First-principles data

When the (101) surface of intermetallic TiCuGa2 in P4/mmm is calculated with r2SCAN+rVV10, the surface energy per unit area is 2.02 J/m^2.
When the (01-11) surface of CaGa2H2 (calcium gallium hydride) in P-3m1 is calculated with r²SCAN, the surface energy per unit area is 0.87 J/m^2.
We ran r²SCAN on the (10-10) surface of epsilon-NiIn in P6/mmm (no spin) and found that its workfunction is 4.20 eV.
When Ba5Al2Sb6 (barium aluminum antimonide) in Pbam is calculated with r2SCAN+rVV10, the mass density is 5.11 g/cm3, the energy above the lowest-energy combination of other phases is 34 meV/atom and the cohesive energy Ec is 3.74 eV/atom.
We ran r²SCAN on KBa in R-3m and found that its bulk modulus is 5 GPa.
We ran r²SCAN on intermetallic Mn2Os7 in P-3m1 and found that its maximum local moment m_max is 2.45 μ_B, its μ_0M_s is 0.27 T, its absolute value of the spin polarization at EF is 32 % and its energy gain of the FM state over the most stable alternative spin configuration is 16 meV per magnetic atom.
We ran revTPSS on intermetallic FeCo5 in P-3m1 and found that its mass density is 9.02 g/cm3 and its total density of states (TDOS) at EF is 1.07 per eV per atom.
When Mo in Im-3m is calculated with r2SCAN+rVV10, the magnetic moment is 0.00 μB/atom.
When Li2MgSi in P-43m is calculated with r²SCAN, the mass density is 1.73 g/cm3, the energy above the lowest-energy combination of other phases is 6 meV/atom and the cohesive energy Ec is 2.66 eV/atom.
When MgBeSi2P4 in I-4 is calculated with HSE, the computed bandgap energy is 1.96 eV.
We ran r²SCAN on the (10-14) surface of NaBiTe2 (sodium bismuth telluride) in R-3m and found that its surface energy per unit area is 0.24 J/m^2.
When the (20-1) surface of ThTi2O6 (thorium titanium oxide) in C2/m is calculated with r2SCAN+rVV10, the ionization potential (IP) is 7.58 eV.
We ran r2SCAN+D4 on WNCl3 in P-1 and found that its modulus of rigidity is 8 GPa and its Young's modulus is 19 GPa.
When a neutral Zn vacancy in BaZnO2 in Cmcm (Zn-rich) is calculated with r2SCAN+rVV10, the defect formation energy is 4.99 eV.
We ran the study of doping limits (r2SCAN, against HSE06's band edges) on MgHgO2 (magnesium mercury oxide) in R-3m and found that its n-type doping limit below the CBM is -0.50 eV and its p-type doping limit above the VBM is -0.07 eV.
We ran r²SCAN on intermetallic W23Rh48Ir in Pm and found that its modulus of rigidity is 148 GPa and its Young's modulus is 382 GPa.
When the point defect V_O^0 in PbGa2O4 (lead gallium oxide) in Ama2 (O-rich) is calculated with r²SCAN, the defect formation energy is 3.86 eV.
We ran r²SCAN on Mn2Ni5Si (manganese nickel silicide) in Pbam and found that its formation enthalpy is -0.35 eV/atom.
When the (001) surface of ZrTiAg in P4/nmm is calculated with r²SCAN, the surface energy per unit area is 1.44 J/m^2.
We ran r2SCAN+U on Ca3Cr2Ti3O12 (calcium chromium titanium oxide) in Ia-3d (remark: the magnetic order is undecided) and found that its maximum local moment m_max is 2.44 μ_B, its μ_0M_s is 0.07 T and its energy gain of the FM state over the most stable alternative spin configuration is 0.0 meV per magnetic atom.
When Zn2SeS in P-4m2 is calculated with r2SCAN+D4, the bulk modulus is 74 GPa.
We ran r²SCAN on the (211) surface of LiAlS2 (lithium aluminum sulfide) in I-42d and found that its surface energy per unit area is 0.80 J/m^2.
When Sb4TeS2 in R-3m is calculated with r2SCAN+D4, the modulus of rigidity is 19 GPa and the Young's modulus is 49 GPa.
We ran r2SCAN+rVV10 on Pr2Zn2I (praseodymium zinc iodide) in P63/mmc and found that its bulk modulus is 44 GPa.